Computed values

Mn1 O4 Ti1 (Cmmm) by r²SCANh → largest atomic moment 2.56 μB, magnetisation 0.00 T, lead of parallel spins over the best other order -7 meV per magnetic atom
Al2 Fe1 Os2 Sc1 (P$\bar{3}$m1) by DFT (r2SCAN) → largest atomic moment 2.51 μB, magnetisation 0.00 T, size of the spin polarisation at Fermi level 0.00 %, lead of parallel spins over the best other order -30 meV per magnetic atom